Calculated properties

| formula | system | theory | remark | Cu 2p3/2 core-level binding energy (CLBE, Fermi-level reference, aligned to one measured peak) [eV] | Cu 2p3/2 CLS relative to the substrate component [eV] | initial-state contribution to the Cu 2p3/2 core-level shift relative to the substrate peak [eV] | Cu 2p3/2 core-level shift from the substrate line (final-state part only) [eV] |
|---|---|---|---|---|---|---|---|
| bare Cu(111) | surface Cu atom (bonded to 9 Cu, and to F of the adsorbate; level with the adsorbate-free surface's top heavy atom; one of 7 alike) beside reacted BrF3 (split into Br (on Cu) and 3 × F (on Cu)), coverage 1.14 per nm² | r2SCAN ΔSCF on r2SCAN+rVV10 geometries | its lab check passed, but had no case like this; other products may be lower | 932.38 | -0.42 | -0.53 | 0.11 |